Relaxed structures from a DFT study of interstitial C at the threading mixed (a+c) dislocation in AlN (P63mc)

They can include metastable forms and reference structures, such as a clean host or a free molecule. Learned potentials proposed many of the starting structures, and made any amorphous part.

The defect in the dipole's cell (Al336CN336), relaxed in r2SCAN with forces of up to 0.11 eV/Å left:
673
Lattice="18.421 -18.8895 1.8583 18.7425 18.8895 -2.6399 0 0 9.9566" pbc="T T T"
N 16.705 11.747 -1.473
N 22.891 11.657 -1.542
Al 27.483 7.249 -1.391
N 19.829 11.7 -1.422
Al 25.935 9.858 -1.262
N 21.566 14.378 -1.274
N 15.386 14.514 -1.263
Al 13.488 9.944 -1.181
N 18.499 14.426 -1.237
Al 24.438 7.207 -1.074
Al 26.074 4.577 -1.035
Al 15.11 7.204 -1.013
Al 22.875 9.872 -0.996
Al 24.459 12.522 -1.015
N 20.406 17.104 -0.96
Al 18.262 7.213 -0.891
Al 21.371 7.202 -0.911
Al 16.653 9.917 -0.95
Al 19.787 9.896 -0.892
Al 15.136 12.644 -0.919
N 17.338 17.182 -0.936
Al 27.898 2.027 -0.799
Al 16.837 4.517 -0.806
Al 19.963 4.519 -0.774
Al 23.043 4.519 -0.842
Al 18.303 12.604 -0.789
Al 21.407 12.571 -0.818
Al 31.362 1.297 -0.697
Al 24.85 1.847 -0.679
Al 34.501 1.063 -0.65
Al 18.683 1.823 -0.584
Al 21.771 1.821 -0.608
Al 20.094 15.291 -0.561
Al 17.042 15.364 -0.554
Al 29.577 -0.511 -0.509
Al 26.659 -0.811 -0.407
Al 18.94 18.032 -0.252
N 31.93 4.749 -0.243
Al 9.44 0.452 -0.07
Al 33.427 3.74 -0.074
Al 28.598 -3.481 0.043
N 7.095 4.411 -0.018
Al 6.553 0.778 0.058
Al 3.497 0.873 0.07
Al 13.176 -3.677 0.237
N 8.833 7.09 0.287
Al 30.312 -6.138 0.446
Al 5.43 3.538 0.389
N 28.979 4.672 0.363
N 10.399 9.899 0.423
N 10.373 4.265 0.47
N 27.44 7.259 0.492
N 8.713 -4.665 0.636
Al 8.62 3.429 0.598
N 11.964 7.109 0.635
N 25.895 9.885 0.624
Al 11.763 -6.366 0.714
Al 30.574 3.935 0.721
Al 7.192 6.202 0.692
N 13.516 9.944 0.738
N 7.167 -7.274 0.797
N 26.061 4.559 0.847
N 24.417 7.211 0.813
Al 29.022 6.419 0.925
N 15.126 7.193 0.9
N 22.85 9.89 0.896
N 24.408 12.563 0.873
Al 10.25 -9.012 0.987
Al 10.268 -3.875 1.001
N 13.68 4.409 0.954
Al 10.361 6.117 1.027
N 18.271 7.208 1.013
N 21.368 7.202 0.985
N 16.664 9.921 0.958
N 19.778 9.908 1.008
N 15.158 12.658 0.976
N 32.742 -1.452 1.096
N 27.938 1.963 1.089
N 16.857 4.496 1.102
N 19.979 4.506 1.127
N 23.051 4.507 1.051
Al 27.47 9.013 1.056
N 18.281 12.629 1.116
N 21.37 12.6 1.079
Al 8.739 -6.413 1.208
N 5.821 -4.576 1.171
N 31.42 1.413 1.209
N 24.875 1.821 1.22
Al 11.934 8.963 1.167
Al 32.527 -3.253 1.302
N 29.578 -0.547 1.348
N 34.525 1.105 1.259
N 12.502 1.61 1.325
N 15.608 1.764 1.309
N 18.705 1.803 1.318
N 21.794 1.803 1.292
Al 25.988 6.346 1.321
Al 13.51 11.776 1.323
N 20.024 15.327 1.34
N 16.94 15.383 1.341
Al 27.642 3.756 1.406
Al 13.557 6.255 1.404
Al 15.073 9.02 1.445
Al 24.409 8.984 1.379
N 7.795 -1.969 1.503
N 20.526 -0.904 1.524
N 23.61 -0.9 1.505
N 26.681 -0.846 1.488
Al 12.163 3.437 1.534
Al 22.934 6.305 1.547
Al 22.908 11.652 1.547
N 4.732 -1.835 1.612
N 11.32 -1.329 1.634
N 14.353 -0.992 1.633
N 17.44 -0.914 1.564
Al 24.627 3.632 1.643
Al 16.716 6.314 1.589
Al 19.844 6.311 1.632
Al 18.224 9.009 1.579
Al 21.333 8.99 1.556
Al 16.697 11.712 1.6
N 18.881 18.067 1.646
N 22.327 -14.385 1.712
N 19.218 -14.322 1.732
Al 7.382 -3.749 1.733
N 19.241 -3.607 1.748
N 22.337 -3.614 1.72
Al 34.374 -0.69 1.681
Al 15.324 3.583 1.71
Al 21.557 3.612 1.75
Al 19.827 11.689 1.656
Al 15.337 14.422 1.716
N 25.466 -3.593 1.772
Al 31.324 -0.426 1.792
N 9.414 0.485 1.792
Al 18.455 3.616 1.77
N 33.406 3.808 1.795
Al 21.547 14.357 1.813
N 16.168 -14.245 1.897
N 20.936 -11.679 1.872
N 24.079 -11.739 1.922
N 22.547 -9.017 1.924
N 20.936 -6.31 1.867
N 24.057 -6.322 1.893
N 16.172 -3.627 1.863
N 6.562 0.819 1.948
Al 23.379 0.919 1.93
Al 26.485 0.998 1.862
Al 29.563 1.416 1.896
Al 18.461 14.398 1.855
Al 18.842 -17.957 1.956
N 17.843 -11.628 1.98
N 19.432 -8.981 1.958
N 25.688 -9.036 2.034
N 17.843 -6.296 1.961
N 27.203 -6.274 2.044
Al 4.399 -3.643 1.988
N 28.675 -3.494 1.961
Al 14.129 0.836 2.007
N 3.516 0.901 1.969
Al 17.2 0.902 1.986
Al 20.286 0.91 1.968
Al 33.041 2.041 2.034
N 16.349 -8.959 2.137
N 13.15 -3.753 2.103
Al 20.379 17.081 2.12
Al 20.735 -15.287 2.219
N 14.777 -6.33 2.189
Al 19.019 -1.796 2.203
Al 22.103 -1.796 2.172
Al 25.198 -1.761 2.175
Al 28.308 -1.631 2.175
Al 11.173 0.522 2.177
Al 17.322 17.151 2.163
Al 17.674 -15.228 2.304
N 14.784 -11.571 2.26
Al 15.948 -1.818 2.281
Al 9.489 -1.492 2.338
Al 6.349 -1.017 2.284
Al 3.256 -0.919 2.346
N 5.454 3.573 2.296
Al 22.472 -12.615 2.422
N 30.392 -6.14 2.388
Al 20.808 -4.501 2.368
Al 23.92 -4.499 2.377
Al 12.9 -1.964 2.396
Al 19.376 -12.567 2.456
Al 20.98 -9.896 2.508
Al 24.098 -9.934 2.542
N 13.267 -8.957 2.461
Al 19.401 -7.191 2.522
Al 22.498 -7.21 2.481
Al 17.738 -4.497 2.451
Al 27.088 -4.43 2.491
N 8.639 3.437 2.491
N 30.436 3.683 2.494
Al 17.901 -9.864 2.624
Al 25.632 -7.204 2.567
N 11.711 -6.333 2.593
N 7.218 6.219 2.6
Al 16.321 -12.512 2.654
N 11.727 -11.579 2.689
Al 27.236 -9.959 2.725
Al 16.344 -7.188 2.697
Al 14.716 -4.543 2.656
Al 8.194 1.593 2.651
Al 5.113 1.745 2.661
Al 2.036 1.814 2.67
Al 28.779 -7.138 2.794
N 10.14 -3.653 2.772
Al 31.962 4.618 2.839
N 28.972 6.341 2.806
Al 14.845 -9.829 2.893
N 10.201 -8.986 2.868
Al 30.34 -4.313 2.937
N 10.416 6.118 2.95
N 27.426 8.975 2.939
Al 13.293 -7.196 3.018
Al 7.097 4.371 3.045
Al 13.313 -12.433 3.073
N 8.683 -6.357 3.087
Al 11.701 -4.547 3.106
N 32.218 -3.41 3.111
N 11.967 8.951 3.084
N 25.936 6.307 3.206
N 13.531 11.777 3.238
Al 11.786 -9.84 3.281
N 27.549 3.666 3.275
N 13.585 6.24 3.315
Al 8.8 7.074 3.347
N 24.371 8.966 3.267
N 12.142 3.449 3.425
N 22.894 6.281 3.442
N 15.091 9.018 3.357
N 22.888 11.659 3.437
Al 10.259 -7.242 3.458
N 34.312 -0.689 3.542
N 24.563 3.59 3.535
Al 29.143 4.582 3.508
N 16.712 6.302 3.495
N 19.82 6.296 3.532
N 18.221 9.011 3.482
N 21.312 8.986 3.453
Al 10.36 9.882 3.479
N 16.703 11.736 3.508
N 7.279 -3.662 3.599
N 31.333 -0.464 3.641
N 15.303 3.563 3.617
N 21.51 3.581 3.649
Al 10.412 4.288 3.553
Al 27.5 7.223 3.588
N 19.823 11.706 3.556
N 15.255 14.462 3.613
N 18.422 3.591 3.674
Al 11.944 7.115 3.695
Al 25.94 9.85 3.717
N 21.547 14.382 3.708
Al 8.832 -4.623 3.755
N 23.324 0.878 3.83
N 26.417 0.941 3.766
N 29.48 1.269 3.756
Al 13.488 9.931 3.804
N 18.441 14.433 3.755
N 18.861 -17.928 3.862
Al 7.216 -7.257 3.896
N 4.324 -3.597 3.88
N 14.101 0.802 3.902
N 17.163 0.869 3.885
N 20.241 0.876 3.869
N 33.031 2.076 3.903
Al 26.088 4.572 3.945
Al 24.444 7.205 3.905
Al 32.717 -1.508 4.003
Al 13.655 4.45 4.015
Al 15.11 7.201 3.966
Al 16.654 9.912 4.029
Al 22.877 9.872 3.982
Al 24.459 12.52 3.964
Al 15.128 12.634 4.045
N 20.383 17.108 4.02
N 20.752 -15.261 4.122
N 18.976 -1.83 4.101
N 22.063 -1.831 4.072
N 25.162 -1.805 4.076
N 28.269 -1.701 4.075
N 11.153 0.554 4.052
Al 23.047 4.519 4.136
Al 18.263 7.212 4.088
Al 21.373 7.202 4.067
Al 19.786 9.898 4.086
N 17.289 17.174 4.059
N 17.681 -15.195 4.2
N 15.906 -1.857 4.177
N 9.428 -1.38 4.24
N 6.287 -0.962 4.187
N 3.196 -0.873 4.246
Al 27.883 2.012 4.213
Al 16.838 4.516 4.173
Al 19.965 4.519 4.205
Al 18.292 12.605 4.192
Al 21.402 12.573 4.162
N 22.483 -12.593 4.324
Al 5.833 -4.598 4.27
N 17.693 -4.526 4.345
N 20.774 -4.525 4.266
N 23.893 -4.525 4.281
N 12.879 -2.02 4.275
Al 31.349 1.351 4.27
Al 24.846 1.848 4.298
N 19.375 -12.546 4.352
N 20.973 -9.889 4.407
N 24.105 -9.93 4.449
N 19.374 -7.2 4.417
N 22.485 -7.22 4.384
N 27.06 -4.469 4.398
Al 29.619 -0.508 4.446
Al 34.49 1.048 4.364
Al 12.502 1.676 4.396
Al 15.591 1.794 4.383
Al 18.683 1.822 4.394
Al 21.77 1.821 4.37
Al 20.06 15.294 4.415
Al 16.907 15.351 4.398
N 16.304 -12.49 4.539
N 17.877 -9.858 4.515
N 25.633 -7.221 4.48
N 14.653 -4.58 4.54
N 8.141 1.658 4.542
Al 17.387 -16.993 4.592
N 27.259 -9.972 4.639
N 16.298 -7.204 4.586
Al 7.741 -2.043 4.603
Al 17.423 -0.89 4.642
Al 20.504 -0.885 4.601
Al 23.586 -0.877 4.582
Al 26.661 -0.805 4.564
N 5.07 1.791 4.56
N 1.989 1.853 4.57
N 28.794 -7.17 4.71
Al 4.7 -1.866 4.691
Al 11.29 -1.211 4.73
Al 14.339 -0.95 4.71
N 31.851 4.688 4.699
Al 18.899 18.026 4.728
Al 19.253 -14.353 4.818
Al 22.346 -14.413 4.787
N 14.8 -9.846 4.779
N 30.291 -4.333 4.826
Al 19.224 -3.59 4.828
Al 22.309 -3.597 4.793
Al 25.42 -3.571 4.832
N 13.254 -12.483 4.945
N 13.234 -7.227 4.902
Al 20.924 -6.299 4.945
Al 16.169 -3.602 4.949
Al 9.44 0.452 4.909
Al 33.4 3.746 4.899
Al 16.218 -14.285 4.993
Al 24.07 -11.752 4.991
Al 20.947 -11.691 4.951
Al 19.438 -8.98 5.04
Al 22.537 -9.016 4.999
Al 17.844 -6.286 5.045
Al 24.031 -6.31 4.965
N 11.614 -4.629 4.974
Al 28.559 -3.472 4.995
Al 6.552 0.779 5.037
N 7.093 4.408 4.959
Al 17.871 -11.643 5.067
Al 25.662 -9.039 5.1
Al 27.159 -6.266 5.114
Al 3.496 0.873 5.05
N 11.737 -9.873 5.162
Al 16.368 -8.966 5.228
Al 13.175 -3.679 5.216
N 10.2 -7.277 5.338
Al 14.795 -6.314 5.285
N 8.829 7.082 5.263
Al 14.825 -11.614 5.364
Al 30.306 -6.204 5.428
Al 5.428 3.537 5.368
N 10.372 4.263 5.447
N 29.055 4.567 5.373
N 10.384 9.874 5.393
N 27.457 7.227 5.463
Al 13.307 -8.978 5.556
N 8.711 -4.668 5.615
Al 31.997 -3.554 5.575
Al 8.619 3.428 5.576
N 11.964 7.106 5.613
N 25.902 9.873 5.6
Al 11.762 -6.37 5.694
Al 7.189 6.197 5.67
N 13.512 9.944 5.721
Al 11.79 -11.622 5.798
N 7.168 -7.279 5.777
N 32.67 -1.66 5.843
N 26.083 4.538 5.826
N 24.427 7.202 5.792
Al 30.627 3.7 5.852
N 13.679 4.408 5.932
Al 29.039 6.351 5.886
N 15.125 7.192 5.879
N 16.666 9.914 5.936
N 22.854 9.886 5.874
N 24.411 12.558 5.851
Al 10.255 -9.021 5.968
Al 10.267 -3.88 5.981
N 23.057 4.504 6.029
Al 10.36 6.114 6.006
N 18.273 7.206 5.991
N 21.372 7.2 5.963
Al 27.478 8.989 6.028
N 19.78 9.905 5.986
N 15.161 12.655 5.959
N 31.235 1.832 6.054
N 27.949 1.896 6.102
N 16.857 4.496 6.081
N 19.981 4.505 6.105
Al 11.93 8.959 6.147
N 18.283 12.623 6.097
N 21.372 12.597 6.058
Al 8.74 -6.417 6.188
N 5.814 -4.576 6.151
N 24.872 1.815 6.198
N 29.626 -0.633 6.329
N 34.431 1.069 6.261
N 12.501 1.61 6.304
N 15.607 1.764 6.287
N 18.704 1.803 6.296
N 21.792 1.802 6.271
Al 26.001 6.33 6.298
Al 13.493 11.788 6.305
N 20.031 15.328 6.313
N 16.94 15.372 6.31
Al 27.665 3.706 6.385
Al 13.556 6.254 6.383
Al 15.071 9.02 6.424
Al 24.415 8.978 6.355
N 17.34 -16.965 6.491
N 7.792 -1.97 6.481
N 17.438 -0.914 6.542
N 20.522 -0.904 6.502
N 23.601 -0.901 6.482
N 26.661 -0.853 6.462
Al 12.162 3.437 6.513
Al 22.938 6.302 6.525
Al 21.336 8.988 6.534
Al 22.911 11.649 6.524
N 4.723 -1.834 6.591
N 11.319 -1.329 6.613
N 14.352 -0.992 6.612
Al 34.215 -0.775 6.603
Al 24.633 3.627 6.62
Al 16.716 6.314 6.568
Al 19.846 6.31 6.61
Al 18.226 9.007 6.558
Al 16.697 11.703 6.573
Al 19.83 11.685 6.635
N 18.881 18.067 6.623
N 22.324 -14.386 6.691
N 19.213 -14.324 6.713
Al 7.378 -3.751 6.711
N 19.235 -3.608 6.726
N 22.323 -3.615 6.696
N 25.422 -3.6 6.739
Al 15.324 3.583 6.689
Al 18.456 3.615 6.748
Al 21.559 3.612 6.728
N 20.931 -6.312 6.846
N 16.169 -3.628 6.842
N 9.412 0.484 6.77
Al 29.602 1.232 6.843
N 33.385 3.838 6.777
Al 15.386 14.394 6.768
Al 18.471 14.398 6.812
Al 21.551 14.356 6.787
Al 18.841 -17.959 6.943
N 16.157 -14.246 6.877
N 20.933 -11.68 6.85
N 24.076 -11.742 6.9
N 19.428 -8.983 6.936
N 22.543 -9.02 6.903
N 17.839 -6.299 6.939
N 24.047 -6.326 6.872
N 28.514 -3.521 6.884
N 6.557 0.818 6.926
N 3.504 0.901 6.948
Al 20.284 0.91 6.946
Al 23.374 0.918 6.909
Al 26.471 0.983 6.85
N 17.837 -11.63 6.958
N 25.681 -9.045 7.011
N 27.179 -6.29 7.027
Al 4.389 -3.643 6.967
Al 31.2 -1.267 6.974
Al 14.128 0.836 6.985
Al 17.199 0.901 6.964
Al 32.935 2.067 6.988
N 16.341 -8.967 7.116
N 13.149 -3.754 7.082
Al 22.095 -1.797 7.15
Al 28.245 -1.663 7.147
Al 20.38 17.081 7.093
Al 17.316 17.153 7.109
Al 20.731 -15.288 7.199
N 14.767 -11.592 7.245
N 14.774 -6.333 7.168
Al 19.015 -1.797 7.181
Al 25.178 -1.769 7.152
Al 11.172 0.522 7.155
Al 17.664 -15.23 7.286
N 30.33 -6.223 7.325
Al 20.799 -4.503 7.346
Al 15.947 -1.819 7.259
Al 9.488 -1.493 7.316
Al 6.344 -1.018 7.263
Al 3.242 -0.92 7.324
N 5.45 3.572 7.274
Al 19.372 -12.568 7.435
Al 22.469 -12.617 7.401
N 13.261 -8.964 7.438
Al 17.734 -4.498 7.43
Al 23.895 -4.503 7.357
N 31.384 -3.182 7.376
Al 12.899 -1.965 7.374
Al 20.977 -9.898 7.487
Al 24.092 -9.939 7.521
Al 19.398 -7.193 7.5
Al 22.491 -7.214 7.46
Al 25.616 -7.218 7.549
Al 26.998 -4.447 7.477
N 8.636 3.436 7.468
Al 16.316 -12.515 7.635
Al 17.897 -9.866 7.602
N 11.709 -6.337 7.572
Al 14.715 -4.545 7.634
Al 8.191 1.592 7.629
Al 5.107 1.744 7.639
Al 2.019 1.811 7.647
N 30.441 3.828 7.648
N 7.217 6.218 7.579
N 11.722 -11.594 7.671
Al 27.227 -9.973 7.704
Al 16.341 -7.192 7.675
N 10.14 -3.655 7.75
N 10.202 -8.994 7.847
Al 28.749 -7.186 7.787
Al 30.023 -4.417 7.786
N 28.945 6.398 7.766
Al 14.836 -9.842 7.87
Al 31.975 4.702 7.851
N 10.416 6.118 7.928
N 27.418 8.991 7.913
Al 13.288 -12.49 8.036
Al 13.291 -7.202 7.997
Al 7.096 4.37 8.023
N 8.684 -6.361 8.065
Al 11.7 -4.549 8.085
N 11.968 8.951 8.064
N 27.53 3.671 8.248
N 25.932 6.311 8.187
N 24.37 8.967 8.245
N 13.534 11.8 8.223
Al 11.784 -9.855 8.262
C 32.349 -3.247 8.301
N 13.585 6.241 8.293
Al 8.8 7.074 8.326
N 15.091 9.023 8.335
Al 10.259 -7.249 8.437
N 12.142 3.449 8.404
N 22.891 6.28 8.42
N 21.313 8.984 8.43
N 34.294 -0.682 8.515
N 24.557 3.588 8.513
Al 10.414 4.289 8.532
Al 29.071 4.668 8.464
N 16.712 6.303 8.473
N 19.818 6.296 8.51
N 18.22 9.013 8.461
Al 10.363 9.884 8.465
N 7.28 -3.664 8.576
N 15.303 3.564 8.595
N 21.508 3.581 8.627
Al 8.833 -4.626 8.732
N 31.332 -0.518 8.663
N 29.511 1.262 8.734
N 18.421 3.592 8.652
Al 11.945 7.117 8.673
N 18.833 -17.933 8.842
N 20.242 0.877 8.847
N 23.327 0.878 8.81
N 26.425 0.938 8.75
Al 7.22 -7.266 8.872
N 4.328 -3.599 8.857
N 14.102 0.803 8.88
N 17.164 0.869 8.863
N 33.005 2.078 8.882
N 28.258 -1.713 9.042
N 11.153 0.554 9.03
Al 13.656 4.451 8.993
N 20.745 -15.263 9.1
N 18.977 -1.829 9.08
N 22.062 -1.831 9.051
N 25.159 -1.807 9.055
N 17.665 -15.205 9.177
Al 5.836 -4.601 9.247
N 20.774 -4.525 9.246
N 15.906 -1.856 9.155
N 9.429 -1.381 9.217
Al 32.764 -1.431 9.205
N 6.288 -0.963 9.165
N 3.197 -0.874 9.223
N 22.482 -12.594 9.303
N 19.373 -12.549 9.33
N 17.694 -4.524 9.323
N 23.893 -4.523 9.264
N 12.88 -2.018 9.253
N 20.973 -9.89 9.386
N 24.105 -9.931 9.428
N 19.375 -7.199 9.396
N 22.486 -7.22 9.363
N 27.05 -4.463 9.396
Al 12.503 1.676 9.374
Al 15.592 1.795 9.362
N 16.308 -12.484 9.52
N 17.88 -9.855 9.494
N 25.633 -7.223 9.46
N 14.654 -4.577 9.518
N 8.142 1.658 9.52
N 5.071 1.791 9.538
N 1.99 1.853 9.546
Al 17.339 -17.011 9.559
N 27.259 -9.976 9.62
N 16.301 -7.198 9.563
Al 7.743 -2.044 9.58
Al 17.423 -0.889 9.62
Al 20.504 -0.885 9.58
Al 23.585 -0.877 9.562
N 28.794 -7.187 9.703
N 30.176 -4.413 9.658
Al 4.702 -1.867 9.667
Al 11.29 -1.211 9.708
Al 14.339 -0.949 9.688
Al 19.244 -14.359 9.794
Al 22.342 -14.415 9.765
N 14.805 -9.828 9.753
Al 19.225 -3.589 9.806
Al 22.31 -3.596 9.774
Al 25.421 -3.568 9.824
N 13.262 -12.436 9.914
Al 20.946 -11.693 9.929
N 13.236 -7.221 9.88
Al 20.925 -6.299 9.924
Al 24.033 -6.31 9.945
Al 16.17 -3.6 9.927
Al 16.212 -14.281 9.968
Al 24.07 -11.752 9.97
Al 17.875 -11.641 10.046
Al 19.44 -8.979 10.019
Al 22.538 -9.017 9.978
Al 17.847 -6.283 10.023
N 11.616 -4.626 9.952
N 11.737 -9.855 10.142
Al 25.664 -9.039 10.08
Al 27.167 -6.265 10.091
Al 16.374 -8.957 10.205
Al 14.833 -11.591 10.332
N 10.199 -7.27 10.316
Al 14.797 -6.311 10.262
Al 13.309 -8.97 10.533
Al 11.78 -11.604 10.763
N 17.345 -16.958 11.454
